1. K2YO6I (Fm-3m), (110) surface, 5.8 Å film: r2SCAN meta-GGA E_vac − E_CBM 3.12 eV
2. ScYRb2S4, (11-20) surface slab, with a thickness of about 8 Å: HSE12 E_vac − E_CBM 1.60 eV
3. scandium oxyiodide, 2D sheet: HSE12 E_vac − E_CBM 3.08 eV
4. ScLiK2Cl6(100) surface (I4/m, no. 87), 3.4 Å thin film: r2SCAN meta-GGA E_vac − E_CBM 4.15 eV